Compound; Case; Functional; Remark; Result
low-density a-InGaZnO4 model with ρ = 4.75 g·cm⁻³; "Zn atom (bonded to 4 O; 3.51 Å from the defect) at interstitial H (charge -1; as H on metal; nearest metals In at 1.8 Å, Ga at 2.7 Å, Zn at 2.8 Å, Ga at 3.1 Å and In at 3.3 Å)"; LAK on r²SCAN geometries; "such values missed their lab check; a learned potential made the glass; usually not the lowest form at this charge; the sign means little, as η is near 1"; ⁶⁷Zn NQCC (C_Q) 30.7 MHz
amorphous Ga-Zn oxide (Ga:Zn = 1:5); Zn atom (bonded to 4 O at 1.90 to 2.01 Å) (the higher in coupling of 2 such), defect-free, quenched sample 2; r²SCAN with semicore states; "such values missed their lab check; a learned potential made the glass"; ⁶⁷Zn NQCC (C_Q) -13.4 MHz
amorphous In-Ga-Zn oxide (In:Ga:Zn = 4:2:3); "Zn atom (bonded to 4 O; 2.30 Å from the defect) at interstitial H (charge +1; as a hydroxyl; nearest metals Zn at 2.3 Å, Zn at 2.4 Å, In at 2.7 Å, In at 2.8 Å and Ga at 2.9 Å)"; LAK on r²SCAN geometries; "such values missed their lab check; a learned potential made the glass; the structure isn't a minimum in HSE06; includes a lasting rearrangement of the glass"; ⁶⁷Zn NQCC (C_Q) 12.5 MHz
amorphous mixed oxide of indium, gallium and zinc in the atomic proportions 1:3:6; Zn atom (bonded to 5 O at 1.99 to 2.25 Å), quenched, defect-free, sample ID 2; r2SCAN; "such values missed their lab check; a learned potential made the glass"; "⁶⁷Zn NQCC (C_Q) 13.6 MHz; quadrupole asymmetry parameter η 0.20"